According to r2SCAN+rVV10 with HSE06 band edges, I-42d CdSnAs2(110) on I-42d ZnSnAs2(110) (remark: not checked against measurements) has a valence offset (film less substrate) of 0.03 eV and a conduction offset (film less substrate) of -0.43 eV. At the r2SCAN+rVV10 with HSE06 band edges level, C2/m CuNbO3(110) on P212121 Rb2S5(001) shows a valence offset (film less substrate) of -0.20 eV and a conduction offset (film less substrate) of -0.71 eV. According to r2SCAN+rVV10 with HSE06 band edges, the Lu2Si2O7 (010) (C2/m)/SnSe (100) (Pnma) interface has a valence offset (film less substrate) of -3.14 eV and a conduction offset (film less substrate) of 2.60 eV. According to r2SCAN+rVV10 with HSE06 band edges, the MoS2 (0001) (P6_3/mmc)/PbS (111) (Fm-3m) interface has a valence offset (film less substrate) of -1.16 eV. According to HSE06 hybrid DFT, the AgInSe2 (110) (I-42d)/CuAlTe2 (110) (I-42d) interface (remark: not checked against measurements) has a valence offset (film less substrate) of -0.63 eV and a conduction offset (film less substrate) of -1.85 eV. At the r2SCAN+rVV10 with HSE06 band edges level, the PbS (110) (Fm-3m)/CuAlTe2 (110) (I-42d) interface shows a valence offset (film less substrate) of -0.10 eV. At the HSE06 hybrid DFT level, Fd-3m Ge(100) on I-42d ZnSnAs2(100), fit 3 (remark: this method missed its lab check) shows a valence offset (film less substrate) of 0.12 eV and a conduction offset (film less substrate) of 0.18 eV. At the r2SCAN+rVV10 with HSE06 band edges level, I-42d SiO2(110) on I4/mmm Bi2O2Te(101) shows a valence offset (film less substrate) of -3.77 eV. At the r2SCAN+rVV10 with HSE06 band edges level, the HfZrO4 (001) (P-1) [baddeleyite (001)]/MnS (100) (Fm-3m) interface shows a valence offset (film less substrate) of -2.81 eV and a conduction offset (film less substrate) of -0.26 eV. According to HSE06 hybrid DFT, the MgSiAs2 (001) (I-42d)/ZnSnP2 (100) (I-42d) interface, coincidence cell 3 (remark: not checked against measurements) has a valence offset (film less substrate) of 0.06 eV and a conduction offset (film less substrate) of 0.10 eV. At the r2SCAN+rVV10 with HSE06 band edges level, the Li3P (10-11) (P6_3/mmc)/Bi2O2Se (112) (I4/mmm) interface shows a valence offset (film less substrate) of 0.95 eV. At the r2SCAN+rVV10 with HSE06 band edges level, I-42d MgSiAs2(110) on Pnma Sr2Ge(001) shows a valence offset (film less substrate) of -0.72 eV and a conduction offset (film less substrate) of 0.25 eV.